First-principles data

## V_O–N complex near the Al2O3/cation-terminated In0.5Ga0.5As(001) interface, 0.1 Å into the In0.5Ga0.5As from interface 1, its upper cation-terminated (001) face against Al2O3
HSE06 hybrid DFT results
remark: one site in one model; a metastable level; includes a wider rearrangement of the stack; this method missed its lab check
Fermi level position above the In0.5Ga0.5As VBM where the stable charge state changes between 0 and -1: 0.26 eV